We ran PBEsol on orthorhombic lead(II) chloride (remark: without LO-TO splitting) and found that its highest zone-center phonon frequency is 220 cm-1. Experiment gives SnO2 (rutile, P42/mnm) a highest zone-centre phonon of 777 cm⁻¹ (single crystal, B2g mode). We ran PET-OMat-S+D3(BJ) (machine-learned potential) on monoclinic tin dioxide (SnO2) (space group P2_1/c, #14) (remark: without LO-TO splitting) and found that its highest zone-center phonon frequency is 646 cm-1.